The band of the antisymmetric Hf-O stretch of O bonded to C and Hf (one mode per cell) at the reacting site after the step O-Hf(OMe)3* → O-HfH(OMe)2* + H2C=O (earlier: Hf(OMe)4 monomer binds at O-H and loses OMe as MeOH) on α-cristobalite SiO2(101) surface with 4.9 single silanol groups per nm² (simulation cell of 1.6 nm²) was studied in rev-vdW-DF2 (remark: the product may have lower forms), where its mean length of the stretching bonds equals 2.012 Å.